Simulation summary

W2CoAl5 (space group P4/mmm), +1% uniaxial strain along [100]
functional: PBEsol
density of states within about 0.2 eV of the Fermi level: 0.432 states/eV per atom
spin polarisation near the Fermi level: -54.27 %
largest spin moment on one atom: 1.260 μB
energy relative to the unstrained cell: 0.642 meV/atom
uniaxial stress, positive in tension: 1.456 GPa

TaNbS2Te2 (space group P-6m2), -1.5% biaxial strain in the (0001) plane
functional: r²SCAN+rVV10
density of states within about 0.2 eV of the Fermi level: 0.887 states/eV per atom

FeCo7 (space group Cmm2)
functional: PBEsol
density of states within about 0.2 eV of the Fermi level: 0.875 states/eV per atom
spin polarisation near the Fermi level: -62.27 %
largest spin moment on one atom: 2.524 μB

SrTiNi2Bi2 (space group R3m)
functional: LDA
remark: doubtful
density of states within about 0.2 eV of the Fermi level: 0.263 states/eV per atom

HfTi2NbN4 (space group Pmm2), at 3 GPa
functional: PBEsol
density of states within about 0.2 eV of the Fermi level: 0.377 states/eV per atom

tetragonal NbIrCoAl (space group P4mm)
functional: PBEsol
density of states within about 0.2 eV of the Fermi level: 0.631 states/eV per atom
Drude plasma energy (mean over directions): 5.558 eV
Drude plasma energy (in the basal plane): 5.513 eV
resistivity times mean free path, ρλ (mean over directions): 8.587 10⁻¹⁶ Ω m²
resistivity times mean free path, ρλ (in the basal plane): 8.503 10⁻¹⁶ Ω m²
resistivity times mean free path, ρλ (along c): 8.761 10⁻¹⁶ Ω m²

AlCu (space group R-3m), on the lattice of PtCu
functional: PBE
density of states within about 0.2 eV of the Fermi level: 0.336 states/eV per atom
mean Fermi velocity: 8.000 10⁵ m/s
Drude plasma energy (mean over directions): 8.028 eV
Drude plasma energy (in the basal plane): 7.658 eV
Drude plasma energy (along c): 8.722 eV
resistivity times mean free path, ρλ (mean over directions): 8.126 10⁻¹⁶ Ω m²

monoclinic W<sub>3</sub>TiSi<sub>5</sub> (space group Cm)
functional: rev-vdW-DF2
density of states within about 0.2 eV of the Fermi level: 0.228 states/eV per atom

orthorhombic AgInBi (space group Imm2)
functional: PBE
density of states within about 0.2 eV of the Fermi level: 0.436 states/eV per atom
mean Fermi velocity: 9.291 10⁵ m/s

SnWSe4 (space group P3m1), at 4 GPa
functional: PBE
density of states within about 0.2 eV of the Fermi level: 0.255 states/eV per atom

rhombohedral PbSn (space group R-3m), (10-10) plane strained biaxially by +1.5%
functional: PBE
density of states within about 0.2 eV of the Fermi level: 0.551 states/eV per atom
mean Fermi velocity: 12.50 10⁵ m/s
mean in-plane stress, positive in tension: 0.168 GPa

hexagonal NiAgIn (space group P6<sub>3</sub>/mmc)
functional: r2SCAN
density of states within about 0.2 eV of the Fermi level: 0.506 states/eV per atom